Computed values

Compound	Case	Method	Remark	Result
low-density amorphous InGaZnO4 (5.24 g/cm³)	Zn atom (bonded to 4 O at 1.91 to 2.18 Å), defect-free, melt-quenched sample 3	HSE06 on r2SCAN geometries	such values missed their lab check; a learned potential made the glass	⁶⁷Zn C_Q 27.8 MHz
α-cristobalite SiO2(101) surface with 4.9 single silanol groups/nm²	reaction O-SiH3* + H → O-SiH2* + H2 (hydrogen abstraction by a radical; following O-H* + SiH3(NiPr2) → O-SiH3* + HNiPr2; the grafted Si is bonded to one O of the surface), simulation cell of area 1.63 nm²	RPBE//r2SCAN+rVV10	not checked against measurements	final-state energy with the by-product desorbed, referenced to the isolated reactants -0.68 eV; reaction energy from isolated reactants to adsorbed products (before desorption) -0.65 eV; desorption energy E_des of the gaseous product -0.04 eV
a free-standing (111) film of 5 cation layers cut from polar orthorhombic (Pca21) HfO2	polar axis c, with 6 H2O taken up on each face per 45 Å² cell	r2SCAN+rVV10	not checked against measurements; some molecules are loosely bound and turn easily; sensitive to the arrangement of H; the k-mesh can miss a band edge	ionization energy I at the face with positive polarization charge 4.14 eV; ionisation potential at the negatively polarised face 7.18 eV; electron affinity E_vac − EC on the side with positive bound polarization charge 0.91 eV; electron affinity E_vac − EC on the side with negative bound polarization charge 3.95 eV; calculated E_gap (counting any surface states) 3.23 eV